Formula, Case, Theory, Remark, Result
"Se-substituted SiGe (F-43m, Ge-site dopant fraction 6.25%, dopant concentration 1.5×10²¹ cm⁻³)", "ordered alloy, periodic array of neutral dopants, at the undoped r2SCAN lattice, no spin-orbit coupling", DFT-r2SCAN, not checked against measurements; its carriers are neither clearly free nor bound, theoretical mean energy of the impurity band in the gap (above the valence band edge) 0.86 eV; theoretical bottom of the impurity band in the gap (above the valence band edge) 0.34 eV; theoretical top of the impurity band in the gap (above the valence band edge) 1.08 eV; filling of the impurity band in the gap 97 %; share on Se of the impurity band in the gap 14 %; share on Se's neighbors of the impurity band in the gap 37 %
CdTe (space group F-43m) doped with 2.3×10²⁰ cm⁻³ Sb occupying 1.56% of the Te sublattice, "periodic array of neutral dopants, at the undoped r2SCAN+rVV10 lattice, no spin-orbit coupling", LAK on r2SCAN geometries, not checked against measurements; its carriers are neither clearly free nor bound; the valence band edge is ill-defined, theoretical mean energy of the impurity band in the gap (above the valence band edge) 0.06 eV; theoretical bottom of the impurity band in the gap (above the valence band edge) 0.03 eV; theoretical top of the impurity band in the gap (above the valence band edge) 0.12 eV; filling of the impurity band in the gap 72 %; share on Sb of the impurity band in the gap 19 %; share on Sb's neighbors of the impurity band in the gap 10 %